## gas-phase reaction InMe2(dmp) + HF → InMeF(dmp) + CH4, dmp: 3-dimethylaminopropyl
transition-state theory on ωB97M(2)//PBE0-D3(BJ) results
remark: not checked against measurements; the barrier from the reactants' complex may be much higher
log10 k_eff (s⁻¹) per molecule at 100 Pa co-reactant pressure and 200 °C: -0.1
log10 k_eff (s⁻¹) per molecule at 100 Pa co-reactant pressure and 300 °C: 0.4
log10 k_eff (s⁻¹) per molecule at 100 Pa co-reactant pressure and 400 °C: 0.7

## gas-phase reaction GaMe2Cl + HF → GaMeFCl + CH4
transition-state theory on r2SCAN-D4//PBE0-D3(BJ) results
remark: not checked against measurements; the barrier from the reactants' complex may be much higher
log10 k_eff (s⁻¹) per molecule at 100 Pa co-reactant pressure and 200 °C: 1.0
log10 k_eff (s⁻¹) per molecule at 100 Pa co-reactant pressure and 300 °C: 1.4
log10 k_eff (s⁻¹) per molecule at 100 Pa co-reactant pressure and 400 °C: 1.6

## gas-phase reaction NbF5 + H2O → NbF4(OH) + HF
transition-state theory on ωB97M(2)//PBE0-D3(BJ) results
remark: not checked against measurements; the saddle lies below the separated products; the barrier from the reactants' complex may be much higher
log10 k_eff (s⁻¹) per molecule at 100 Pa co-reactant pressure and 200 °C: 1.4
log10 k_eff (s⁻¹) per molecule at 100 Pa co-reactant pressure and 300 °C: 1.7
log10 k_eff (s⁻¹) per molecule at 100 Pa co-reactant pressure and 400 °C: 1.9

## gas-phase reaction TaCl5 + H2S → TaCl4(SH) + HCl
transition-state theory on CCSD(T)//PBE0-D3(BJ) results
remark: not checked against measurements; the barrier from the reactants' complex may be much higher
log10 k_eff (s⁻¹) per molecule at 100 Pa co-reactant pressure and 200 °C: -0.8
log10 k_eff (s⁻¹) per molecule at 100 Pa co-reactant pressure and 300 °C: -0.2
log10 k_eff (s⁻¹) per molecule at 100 Pa co-reactant pressure and 400 °C: 0.3

## gas-phase reaction TaBr5 + NH3 → TaBr4(NH2) + HBr
transition-state theory on r2SCAN-D4//PBE0-D3(BJ) results
remark: not checked against measurements; the barrier from the reactants' complex may be much higher
log10 k_eff (s⁻¹) per molecule at 100 Pa co-reactant pressure and 200 °C: -0.3
log10 k_eff (s⁻¹) per molecule at 100 Pa co-reactant pressure and 300 °C: 0.2
log10 k_eff (s⁻¹) per molecule at 100 Pa co-reactant pressure and 400 °C: 0.5

## the gas-phase reaction MgMe2 + H2O → MgMe(OH) + CH4
transition-state theory on r2SCAN-D4//PBE0-D3(BJ) results
remark: not checked against measurements; the reactants first form a complex; the barrier from the reactants' complex may be much higher; at the collision or kT/h limit
log10 k_eff (s⁻¹) per molecule at 100 Pa co-reactant pressure and 200 °C: 7.0
log10 k_eff (s⁻¹) per molecule at 100 Pa co-reactant pressure and 300 °C: 7.0
log10 k_eff (s⁻¹) per molecule at 100 Pa co-reactant pressure and 400 °C: 6.9

## gas-phase reaction CoCp(C2H4)2 + H2 → CoH(C2H4)2 + CpH
transition-state theory on ωB97M(2)//PBE0-D3(BJ) results
remark: not checked against measurements; the saddle lies below the separated products; far from the other functionals; a ground state's spin is unsure; the products need a change of spin; oxidative addition wasn't searched
log10 k_eff (s⁻¹) per molecule at 100 Pa co-reactant pressure and 200 °C: -28.4
log10 k_eff (s⁻¹) per molecule at 100 Pa co-reactant pressure and 300 °C: -22.6
log10 k_eff (s⁻¹) per molecule at 100 Pa co-reactant pressure and 400 °C: -18.5

## gas-phase reaction SiMe2(OMe)2 + NH3 → SiMe2(NH2)(OMe) + MeOH
transition-state theory on CCSD(T)//PBE0-D3(BJ) results
remark: not checked against measurements; the barrier from the reactants' complex may be much higher
log10 k_eff (s⁻¹) per molecule at 100 Pa co-reactant pressure and 200 °C: -13.2
log10 k_eff (s⁻¹) per molecule at 100 Pa co-reactant pressure and 300 °C: -10.5
log10 k_eff (s⁻¹) per molecule at 100 Pa co-reactant pressure and 400 °C: -8.5

## gas-phase reaction Rh(hfac)(CO)2 + H2 → RhH(CO)2 + Hhfac, hfac: hexafluoroacetylacetonato
transition-state theory on CCSD(T)//PBE0-D3(BJ) results
remark: not checked against measurements; the saddle lies below the separated products; oxidative addition wasn't searched
log10 k_eff (s⁻¹) per molecule at 100 Pa co-reactant pressure and 200 °C: -7.8
log10 k_eff (s⁻¹) per molecule at 100 Pa co-reactant pressure and 300 °C: -5.6
log10 k_eff (s⁻¹) per molecule at 100 Pa co-reactant pressure and 400 °C: -4.1

## gas-phase reaction Si(OH)(OtBu)3 + H2O → Si(OH)2(OtBu)2 + tBuOH
transition-state theory on r2SCAN-D4//PBE0-D3(BJ) results
remark: not checked against measurements; the barrier from the reactants' complex may be much higher
log10 k_eff (s⁻¹) per molecule at 100 Pa co-reactant pressure and 200 °C: -10.0
log10 k_eff (s⁻¹) per molecule at 100 Pa co-reactant pressure and 300 °C: -8.0
log10 k_eff (s⁻¹) per molecule at 100 Pa co-reactant pressure and 400 °C: -6.6

## gas-phase reaction ZrCp2Me2 + H2O → ZrCpMe2(OH) + CpH
transition-state theory on ωB97M(2)//PBE0-D3(BJ) results
remark: not checked against measurements; the barrier from the reactants' complex may be much higher
log10 k_eff (s⁻¹) per molecule at 100 Pa co-reactant pressure and 200 °C: -9.4
log10 k_eff (s⁻¹) per molecule at 100 Pa co-reactant pressure and 300 °C: -7.2
log10 k_eff (s⁻¹) per molecule at 100 Pa co-reactant pressure and 400 °C: -5.7

## gas-phase reaction TiBr4 + H2 → TiHBr3 + HBr
transition-state theory on ωB97M-V//PBE0-D3(BJ) results
remark: not checked against measurements
log10 k_eff (s⁻¹) per molecule at 100 Pa co-reactant pressure and 200 °C: -13.5
log10 k_eff (s⁻¹) per molecule at 100 Pa co-reactant pressure and 300 °C: -10.3
log10 k_eff (s⁻¹) per molecule at 100 Pa co-reactant pressure and 400 °C: -8.1